Calculations on a neutral Sb interstitial in Ga5Al2As6Sb in R3m (42-atom cell, from the pure elements) with r²SCAN yield a formation energy of 4.04 eV.

With r2SCAN+D3(BJ)-ATM, we obtain for a (010)-oriented surface of niobium vanadium carbide (NbVC) in C2/m, #12 (t_film = 9.0 Å) a work function of 3.38 eV.

With HSE, we obtain for the Cd2Se2Te3Zn3(010) surface in Cm, #8 (t_film = 6.4 Å) an ionization energy of 5.91 eV.

Calculations on Cr3Ge in Pm-3n with LDA yield a density of states within about 0.4 eV of the Fermi level of 0.727 states/eV per atom.

With HISS, we obtain for a (001)-oriented surface of Y3Pt intermetallic in Pnma, #62 (t_film = 9.7 Å) a computed band gap of 0.00 eV.

With HSE, we obtain for lead tin sulfide (Pb4SnS5) in I4/m, #87 a formation energy of -0.52 eV per atom.

Calculations on Cu incorporated on the Ga sublattice in lanthanum rhodium gallium germanide (LaRh2GaGe) in I4mm, #107 (on 1 of 5 sublattice sites) with GGA-PBEsol yield a density of states within about 0.4 eV of the Fermi level of 0.519 states/eV per atom.

Calculations on a (110)-oriented surface of LaAgInGa intermetallic in F-43m, #216 (t_film = 12.6 Å) with HSE12+SOC (remark: doubtful: it includes the strain energy of another functional's geometry) yield a surface energy of 0.72 J/m².

With GGA-PBEsol, we obtain for a (11-20)-oriented surface of pilsenite (Bi4Te3) (t_film = 9.0 Å) a surface energy of 0.47 J/m².

Calculations on Sn substituting for Bi in Fr3Bi in Fm-3m (1 in 8) with GGA-PBEsol yield a computed gap between filled and empty levels of 0.000 eV.

Calculations on a (0001)-oriented surface of Ta2W5 intermetallic in R-3m, #166 (t_film = 6.4 Å) with r²SCAN yield a work function of 4.25 eV.

With HSE, we obtain for TlCl in Fm-3m a computed band gap of 3.33 eV. In the lab, TlCl (cubic, Pm-3m) shows a band gap of 3.2 eV.

Calculations on Hf substituting for Nb (site 1 of 2) in ZrNb2WN4 in P3m1 (1 in 8) with vdW-DF3-opt1 yield a density of states within about 0.4 eV of the Fermi level of 0.317 states/eV per atom.

Calculations on a neutral C-on-N antisite in NbMo3C2N2 in P-6m2 (32-atom cell, from the pure elements) with HSE (remark: doubtful: it includes the strain energy of another functional's geometry) yield a formation energy of 1.35 eV.

Calculations on a (010) film of Ge3O4 (about 12 Å thick, with S for the outermost O) with optPBE-vdW yield a computed band gap of 0.92 eV.

With rev-vdW-DF2, we obtain for a (110)-oriented surface of rubidium silver telluride (RbAg3Te2) in C2/m, #12 (t_film = 8.7 Å) an electron affinity of 3.15 eV.

Calculations on In incorporated on the Sn sublattice in La9ScSn2 intermetallic in P4/mmm, #123 (on 1 of 4 sublattice sites) with GGA-PBEsol yield a density of states within about 0.4 eV of the Fermi level of 1.278 states/eV per atom.

With r²SCAN, we obtain for a neutral Cr vacancy (next to 8 Cr) in VCr3 in P4/mmm (32-atom cell) a density of states within about 0.4 eV of the Fermi level of 0.742 states/eV per atom.

Calculations on a neutral Pd antisite on the Mg site in Mg2PdGa8 intermetallic in P4/mmm, #123 (pure-element reservoirs, 33-atom supercell) with SevenNet-l3i5 (machine-learned potential) yield a formation energy of -0.97 eV.

With PET-OMAD-S (machine-learned potential), we obtain for Sr6RhGa2 intermetallic in P-62m, #189 a shear modulus (Hill average) of 11.49 GPa, a Young's modulus (Hill average) of 29.86 GPa, an elastic constant C11 of 34.27 GPa, an elastic constant C12 of 17.29 GPa, an elastic constant C13 of 20.86 GPa and an elastic constant C33 of 38.29 GPa.

Calculations on the D022 Ni3W(100) surface (t_film = 8.9 Å) with HSE (remark: doubtful: it includes the strain energy of another functional's geometry) yield a surface energy of 2.91 J/m².

With GGA-PBEsol, we obtain for B incorporated on the O sublattice in anti-CdI2-type dititanium oxide (on 1 of 9 sublattice sites) a density of states within about 0.4 eV of the Fermi level of 0.581 states/eV per atom.

Calculations on a (10-10)-oriented surface of lanthanum gold sulfide (LaAuS2) in R-3m, #166 (t_film = 7.7 Å) with BEEF-vdW yield an electron affinity of 4.61 eV.

With r2SCAN+rVV10, we obtain for ClF7Ge2Sn in Cm, #8 (remark: doubtful) a hole mass (harmonic mean over directions) of 3.018 m_e.

With HSE, we obtain for Al4GaP3As2 in Cm a formation energy of -0.65 eV per atom.

Calculations on Co2CuAg4Al in P4mm with r²SCAN (remark: doubtful) yield a spin polarisation near the Fermi level of -40.60 %.

Calculations on Cl incorporated on the S sublattice in mercury zinc sulfide (HgZnS2) in P-4m2, #115 (on 1 of 16 sublattice sites) with r²SCAN yield a substitution energy of 0.42 eV.

With r2SCAN+rVV10, we obtain for Ca2Cu3 intermetallic in P-3m1, #164 a formation energy of -0.05 eV per atom.

With HSE, we obtain for the dinickel boride(001) surface in Pnma, #62 (t_film = 9.3 Å) a density of states within about 0.2 eV of the Fermi level of 0.363 states/eV per atom.

With r²SCAN, we obtain for the (11-20) surface of Pt2Zn4AlSi in P-6m2 (10.4 Å film) a work function of 4.77 eV.

With LDA, we obtain for a (110)-oriented surface of NbRuNiAl intermetallic in F-43m, #216 (t_film = 10.7 Å) a density of states within about 0.2 eV of the Fermi level of 0.912 states/eV per atom.

With LDA, we obtain for a neutral O vacancy (3-fold site) in Sr2Fe3O3S2 in Pbam (40-atom cell, from the pure elements) (remark: doubtful: it includes the strain energy of another functional's geometry) a formation energy of 4.29 eV.